crystal	system	functional	remark	isotropic ⁶⁹Ga hyperfine coupling a [MHz]	axial ⁶⁹Ga hyperfine coupling b (A∥ = a + 2b) [MHz]
hexagonal GaN	vacancy-Fe pair (V_Ga–Fe_Ga), charge -2, spin 3, about C1 symmetry, nucleus: Ga with 4 N at 1.92 to 1.96 Å, 4.5 Å from the atom with the most spin	hybrid DFT (HSE06)	the isotropic part lacks core polarization	-17.1	-0.16
beta-Ga2O3	N interstitial (N_i), charge +1, spin 1, about Cs symmetry, nucleus: Ga with 4 O at 1.79 to 2.01 Å, 2.69 Å from the atom with the most spin	PBEsol on HSE06 geometries	the isotropic part lacks core polarization	42.9	6.37